{"compound": "In6Pd4Sr (001)", "space_group": "I-42m, No. 121", "system": "10.0 Å thick film", "method": "HSE06", "WF [eV]": 4.10}
{"compound": "In9Au4Pd11", "space_group": "Cmmm, No. 65", "system": "neutral indium vacancy (V(In)) (10-fold site), 48-atom host supercell", "method": "r2SCAN", "electronic density of states near the Fermi level (within about 0.4 eV) [states/eV per atom]": 0.345}